First-principles data

Au4MnSe4 (I-42m); AM05; net magnetic moment: 0.4 μB per atom
orthorhombic Ni4PtCoMn6 (Amm2); HSE06; net magnetic moment: 2.4 μB per atom